DFT results

Formula  Case  Functional  Remark  E<sub>B</sub>(Pt 4f) − mean E<sub>B</sub>(Pt 4f, defect-free electrode interior) [eV]  Platinum 4f chemical shift excluding final-state screening, referred to the average photoemission line inside the electrode when the defect is not present [eV]  Final-state (FS) part of the platinum 4f photoemission shift from the average line inside the electrode before the defect is introduced [eV]
monoclinic HfO<sub>2</sub>(010) sandwiched between Pt(111) electrodes  Pt atom (bonded to 1 N at 2.04 Å and 7 Pt at 2.66 to 2.96 Å; bonded to the added N; in the electrode's outer plane) at interstitial N (1.2 Å outside the electrode's outer plane) in a stack  PBEsol ΔSCF on r²SCAN geometries  atoms' shifts narrowly missed their lab check; one small model of the interface  0.54  0.33  0.21